Computed values

1. gaseous AlMe2(NEt2)⁺, doublet, cation of: (diethylamido)dimethylaluminium: ωB97X-D3(BJ) Al–C distance (center to ligand) 1.925 Å, d(Al–N) 1.942 Å, C-Al-C bond angle 136 °, C–Al–N valence angle 112 °
2. the aqueous reaction HF + Si(OH)3(OSiF2(OH)) → SiF2(OH)2 + SiF(OH)3, undissociated molecules at 1 mol/L in pure water, no explicit solvent: r2SCAN-D4/SMD//B3LYP-D4 (remark: checked against only a few measurements; the continuum hydrates HF too weakly) reaction Gibbs energy Δ_rG at 25 °C -39.1 kJ/mol
3. an adlayer of CN on Al-terminated γ-TiAl(110), 1.37 nm² cell: rev-vdW-DF2 (remark: not checked against measurements; the surface itself rearranges) average formation energy ΔE_form per adsorbed species at 4.4 adsorbates/nm², with gaseous CH₄, NH₃ and H₂ as references 1.29 eV, average formation energy ΔE_form per adsorbed species at 8.8 adsorbates/nm², with gaseous CH₄, NH₃ and H₂ as references 1.41 eV
4. InGaZnO4 (space group P2/m), W on In's site next to a vacancy of Ga, Ga and Zn ordered in rows, charge +2, spin 1, on the In site with 6 O at a mean 2.19 Å, about C1 symmetry, nucleus: O with 2 Ga at 1.89 to 2.17 Å and 2 Zn at 1.98 to 1.99 Å, 4.27 Å from the atom with the most spin: r2SCAN on HSE06 geometries (remark: in a test radical the isotropic part was over 25% off the all-electron value) a_iso(¹⁷O) -10.2 MHz, ¹⁷O dipolar hyperfine coupling T (A∥ = a_iso + 2T) -6.70 MHz
5. gaseous GaBr, name: gallium monobromide: CCSD(T)//ωB97X-D3(BJ) (remark: not checked against measurements) adiabatic IP 9.63 eV, electron affinity at the fixed neutral geometry 0.19 eV, adiabatic electron affinity (EA_a) 0.31 eV, VDE (anion) 0.43 eV
6. the gas-phase reaction AlMe2(Me-amd) → AlMe(Me-amd) + Me, Me-amd: N,N'-dimethylacetamidinato: PBE0-D3(BJ) Al-C bond length to the leaving ligand in the reactant 1.963 Å, cumulative Wiberg-Mayer bond order of the leaving ligand to the remaining fragment 0.79, relaxed bond force constant k_relaxed for the bond that dissociates 222 N/m, Bader fragment charge of the leaving ligand before dissociation -0.78 e, electronic dissociation energy to unrelaxed fragments 396 kJ/mol
7. Ni at the Σ7 (21-30)[0001] symmetric tilt grain boundary in hcp Ru, one solute atom per 0.61 nm²: r2SCAN (remark: not checked against measurements; the host has moments that may be an artifact) free surface segregation energy E_seg (bulk Ru substitutional reference, as-cleaved solute site, exothermic negative) -0.70 eV
8. ZrF₄(-111) in the β phase, top Zr atom (originally bonded to 6 F) carrying 4 acac (the surface has 4 F fewer), surface area of 1.80 nm² per cell: r2SCAN+rVV10 (remark: a state may be metastable) atomic charge of Zr from Bader analysis 2.80 e, total Bader charge on the ligands -2.39 e, outward displacement Δz of the zirconium atom 1.64 Å, shortest bond length between the Zr atom and the surface 2.17 Å, CN of Zr to the surface (remaining bonds, excluding ligands) 2
9. α-quartz silica, C on the Si site complexed with a Li interstitial defect (C_Si–Liᵢ), defect charge of -1: r2SCAN (remark: such values missed their lab check) defect-induced change in the 2p binding energy of one silicon atom 4.7 Å from the center of the defect (initial-state model, relative to the perfect crystal) -0.42 eV
10. bare α-MoO3(010), ligand transfer O* + SO2Cl2 → O-SO2Cl* + Cl*, which hands Cl to a top Mo atom (originally bonded to 6 O), 1.29 nm² cell: r2SCAN+rVV10 (remark: not checked against measurements; a lower path may exist; the slab may be too thin) activation barrier relative to the adsorbed state 2.43 eV, ΔE_TS (relative to the separated reactants) 2.05 eV, energy barrier for the back reaction 1.68 eV, E_a,overall (largest rise from any state to a later one) 2.43 eV
11. amorphous Si3N4 with 4.3 NH2 and 4.3 NH per nm², reaction Ru(dmbd)(CO)3 → Ru(dmbd)(CO)2* + CO (Ru(dmbd)(CO)3 = tricarbonyl(2,3-dimethylbutadiene)ruthenium) at a full inhibitor layer of acetylacetone (enol) (bound by Hacac + NH2* → C5H7O2* + NH3; 3.4 per nm²), less one molecule per cell,, 1.16 nm² cell, gas at 10 Pa: transition-state theory on ωB97M-V//r2SCAN+rVV10 (remark: not checked against measurements; a higher saddle may lie on the way; a spectator ligand has slipped on or left its metal; from a constrained structure, not a true saddle; its edge-sharing tetrahedra may be unusually reactive; one patch of a glass that a learned potential made; the constraint may raise the top; the slab has a lower form; the true top may be higher; with estimated vibrations) log10(k/s⁻¹) from the adsorbed state at 250 °C -19.7
12. ion-pair production in the gas phase (e + GeH(NH₂)₂ → Ge(NH₂)₂⁺ + H⁻ + e): PBE0-D3(BJ)//ωB97X-D3(BJ) (remark: not checked against measurements) 0 K thermochemical limit for the reaction 9.16 eV
13. gas-phase reaction Si(CH3)3(OCH3) + Si(NH2)4 → Si(CH3)3(NH2) + Si(NH2)3(OCH3), second reactant: a molecular model of an amino group; surface modeled: silicon nitride: ωB97X-D3(BJ) internuclear separation of the reacting Si–O bond in the first reactant 1.66 Å, MBO of the reacting Si–O bond in reactant 1 1.12, Hirshfeld partial charge on the Si atom of the first reactant 0.43 e, length of the reacting Si–N bond in the second reactant 1.72 Å, MBO of the reacting Si–N bond in reactant 2 1.18, Hirshfeld partial charge on the Si atom of the second reactant 0.46 e
14. cobalt disilicide (space group Fm-3m, no. 225), suspended (110)-oriented film, 1.13 nm in thickness,, 6-layer slab: PBEsol on rescaled r2SCAN geometries (remark: not checked against measurements) energy ΔE above the bulk crystalline phase (T = 0 K) 0.273 eV per atom, excess energy per unit nominal surface area at 0 K 1.97 J/m²
15. tetragonal (P42/nmc) Hf0.75Zr0.25O2 with Sc on 6.25% of the cation sites and compensating vacancies on 1.56% of the O sites, stress-free, one quasi-random Hf23Zr7Sc2O63 cell: r2SCAN+rVV10 mean Bader charge on Sc atoms 2.12 e, mean Bader charge on Hf atoms 2.74 e, mean Bader charge on Zr atoms 2.70 e, mean Bader charge on O atoms -1.37 e
16. trinickel silicide (space group Pm-3m, no. 221), F interstitial defect (Fᵢ), ground-state configuration, F adjacent to 1 Si and 3 Ni, for HF reacting to give dissolved F and free H₂: RPBE on rescaled r2SCAN geometries (remark: not checked against measurements) energy of solution ΔE_sol (ZPE not included) 4.60 eV, solution energy E_sol with r²SCAN ZPE 4.57 eV
17. the reaction CN* → C* + N* on Si-terminated TaSi2(10-12): RPBE//rev-vdW-DF2 (remark: the surface itself rearranges) E_TS − E_IS, with the adsorbed reactant as initial state 0.92 eV
18. clean Cu(100) surface after uptake of 1.0 Cl atoms/nm², surface area of 1.01 nm² per cell: r2SCAN+rVV10 mean net atomic charge (Bader) of added Cl with 4 Cu neighbours -0.58 e, d(Cl-Cu), mean for added Cl bonded to 4 Cu 2.454 Å
19. germanium-doped tetragonal-phase ZrO₂ (P42/nmc), doping level 6.25% of cation sites, film constrained in plane to the (001) net of the polar phase, biaxially strained by 0%, own lowest-energy orientation, alloy modeled by one Zr₃₀Ge₂O₆₄ SQS: PBEsol (remark: the same calculation in r2SCAN+rVV10 missed its lab check) mean static dielectric constant at fixed strain 41.5, out-of-plane static dielectric constant (constant strain, c axis in plane) 51.6, lowest principal static dielectric constant at constant strain 19.3, intermediate principal component of the static permittivity tensor (clamped) 51.6, ε_max^S (static, largest principal value) 53.6
20. gas-phase DEA reaction e⁻ + SO → S⁻ + O: CCSD(T)//ωB97X-D3(BJ) (remark: not checked against measurements) 0 K thermochemical limit for the reaction 3.21 eV
21. gaseous MoO2I2, name: diiododioxomolybdenum: ωB97M-V//ωB97X-D3(BJ) (remark: not checked against measurements; probably a little low, as the bonds to iodine come out too short) electron affinity at the fixed neutral geometry 2.55 eV
22. θ-alumina, F on the O site complexed with a H interstitial defect (F_O–Hᵢ), charge 0, at a 3-fold site of O, C1 symmetry, local vibrational mode: the 2nd highest of 3: r2SCAN deuterium isotopic shift Δν in the harmonic approximation (D substituted for the defect H) -477.1 cm^-1, H/D wavenumber ratio in the harmonic approximation on deuteration of the defect 1.391
23. bare Rh(111), Cl atom (bonded to Zr, and to Rh of the surface; one of 4 alike) of intact adsorbed ZrCl4, coverage 1.01 per nm²: r2SCAN ΔSCF on r2SCAN+rVV10 geometries (remark: its lab check passed, but had no case like this) Cl 2p3/2 core-level binding energy relative to E_F (calibrated against one experimental peak) 198.34 eV
24. Σ43 (556)[1-10] symmetric tilt grain boundary in bcc Nb: r2SCAN (remark: not checked against measurements; a lower structure may exist) work of separation 3.74 J/m²
25. clean Mo(110) surface, MoCl5 adsorbed on a full inhibitor layer of trimethoxy(propyl)silane (bound by Si(nPr)(OMe)3 → SiC5H13O2* + CH2O* + ½ H2; 2.0 per nm²), A = 1.54 nm² per cell: transition-state theory on rev-vdW-DF2//r2SCAN+rVV10 (remark: not checked against measurements; the adsorbed precursor is ionized, so this holds only at about one per cell; with estimated vibrations) molecular desorption activation energy from the local Arrhenius slope at 400 °C 1.63 eV, lg(k_des/s⁻¹), molecular desorption, T = 250 °C 1.1, lg(k_des/s⁻¹), molecular desorption, T = 400 °C 4.7, lg(k_des/s⁻¹), molecular desorption, T = 550 °C 6.9
26. RuF₄⁺ formation from gas-phase RuF₅ (e⁻ + RuF₅ → RuF₄⁺ + F + 2e⁻): r2SCAN-D4//ωB97X-D3(BJ) (remark: not checked against measurements; a ground state's spin is unsure) 0 K thermochemical limit for the reaction 14.44 eV
27. o-HfO₂ (Pca2₁, polar), -2% biaxial strain in the (011) plane of the film: PBEsol (remark: not checked against measurements) mean static dielectric constant at fixed strain 21.2, out-of-plane static dielectric constant at fixed strain 23.0, tr(ε_∞)/3 5.15, static dielectric tensor component ε_11 at fixed strain, with 1 along the long axis a 18.5, static dielectric constant along b at fixed strain 23.8, ε_33^S (static, polar axis c) 21.2
28. Sb substituting for one Si atom at a depth of 3.0 Å in Co/Si-terminated CoSi(100): r2SCAN+rVV10 on rescaled rev-vdW-DF2 geometries (remark: the same calculation in rev-vdW-DF2 missed its lab check on pure metals; the slab may have a lower magnetic state) energy of the impurity at this site relative to the same kind of site 4.4 Å deep (negative means more stable here) -0.18 eV
29. gas-phase ion-pair formation e⁻ + SnCl4(NHMe2) → SnCl3(NHMe2)⁺ + Cl⁻ + e⁻: ωB97M-V//ωB97X-D3(BJ) (remark: not checked against measurements) 0 K thermochemical limit for the reaction 6.48 eV
30. a free-standing (011) film of 4 cation layers cut from polar orthorhombic (Pca21) ZrO2, polar axis c, with 1 × (OH⁻ added on the positive face and H⁺ added on the negative face) per 38 Å² cell: HSE06 on r2SCAN+rVV10 geometries (remark: not checked against measurements; sensitive to the arrangement of H; the k-mesh can miss a band edge) ionisation energy E_I on the P+ side 7.76 eV, E_vac − E_VBM at the negative polar surface 6.58 eV, P+ surface electron affinity 2.71 eV, E_ea (negatively polarised face) 1.54 eV, calculated bandgap (counting any surface states) 5.05 eV
31. Ru adatom on Ru(1 ML)/Ta(110), pseudomorphic: transition-state theory on PBEsol (remark: not checked against measurements; the adatom is partly embedded, or the surface buckles under it; the clean slab's structure differs between functionals; the added element's arrangement is assumed; the prefactor is assumed, and may be tenfold off) jump rate per path along the easiest diffusion direction at 25 °C 38000 s⁻¹, jump rate per path along the easiest diffusion direction at 100 °C 2.1e+06 s⁻¹, jump rate per path along the easiest diffusion direction at 250 °C 2.3e+08 s⁻¹, jump rate per path along the easiest diffusion direction at 400 °C 3.2e+09 s⁻¹
32. Pd₅Cu₅B₂ (space group F-43m, no. 216), DFT-r2SCAN optimised crystal structure: r2SCAN with spin–orbit coupling + Boltzmann transport with a constant mean free path (remark: not checked against measurements) Δρ_⊥/ρ_0 (orbital, averaged over three axes, Bλ = 100 T·nm) 5.0 %, Δρ_⊥/ρ_0 (orbital, averaged over three axes, Bλ = 1000 T·nm) 81 %, orbital contribution to the longitudinal magnetoresistance at Bλ = 100 T nm, averaged over x, y and z 1.1 %, orbital contribution to the longitudinal magnetoresistance at Bλ = 1000 T nm, averaged over x, y and z 13 %